Computed values

We ran DFT-r2SCAN on ZrHf3N3 (space group I-43m) (remark: metallic, and in good metals electrons carry most of the heat) and found that its Pugh's ratio B/G is 1.94, its P-wave velocity VP is 5.62 km/s, its shear wave velocity is 3.10 km/s, its Debye velocity is 3.46 km/s, its θD is 433 K and its minimum lattice thermal conductivity is 1.2 W/mK.

When Ti2V3W2 (space group R-3m) is calculated with DFT-r2SCAN (remark: metallic, and in good metals electrons carry most of the heat), the Pugh's ratio B/G is 2.44, the P-wave velocity VP is 5.32 km/s, the shear wave velocity is 2.74 km/s, the Debye velocity is 3.07 km/s, the θD is 369 K and the minimum lattice thermal conductivity is 0.98 W/mK.

When RuNi3La4 (space group Pmm2) is calculated with DFT-r2SCAN (remark: metallic, and in good metals electrons carry most of the heat), the Pugh's ratio B/G is 5.87, the P-wave velocity VP is 2.96 km/s, the shear wave velocity is 1.10 km/s, the Debye velocity is 1.25 km/s, the θD is 131 K and the minimum lattice thermal conductivity is 0.36 W/mK.

We ran DFT-r2SCAN on Zr2NiIr2CuAl2 (space group P-4m2) (remark: metallic, and in good metals electrons carry most of the heat) and found that its Pugh's ratio B/G is 3.50, its P-wave velocity VP is 5.04 km/s, its shear wave velocity is 2.29 km/s, its Debye velocity is 2.59 km/s, its θD is 310 K and its minimum lattice thermal conductivity is 0.87 W/mK.

We ran DFT-r2SCAN on Ag2PtPdBa8 (space group P2/m) (remark: metallic, and in good metals electrons carry most of the heat) and found that its Pugh's ratio B/G is 2.23, its P-wave velocity VP is 2.36 km/s, its shear wave velocity is 1.25 km/s, its Debye velocity is 1.40 km/s, its θD is 115 K and its minimum lattice thermal conductivity is 0.21 W/mK.

When NaAuSn (space group Pnma) is calculated with DFT-r2SCAN (remark: metallic, and in good metals electrons carry most of the heat), the Pugh's ratio B/G is 2.67, the P-wave velocity VP is 3.08 km/s, the shear wave velocity is 1.54 km/s, the Debye velocity is 1.73 km/s, the θD is 180 K and the minimum lattice thermal conductivity is 0.42 W/mK.

We ran DFT-r2SCAN on InCu3Ba2Ge4 (space group P-4m2) (remark: metallic, and in good metals electrons carry most of the heat) and found that its Pugh's ratio B/G is 1.77, its P-wave velocity VP is 4.13 km/s, its shear wave velocity is 2.35 km/s, its Debye velocity is 2.61 km/s, its θD is 281 K and its minimum lattice thermal conductivity is 0.64 W/mK.

We ran DFT-r2SCAN on La4Rh3Si (space group Pmm2) (remark: metallic, and in good metals electrons carry most of the heat) and found that its Pugh's ratio B/G is 5.52, its P-wave velocity VP is 3.42 km/s, its shear wave velocity is 1.31 km/s, its Debye velocity is 1.48 km/s, its θD is 152 K and its minimum lattice thermal conductivity is 0.40 W/mK.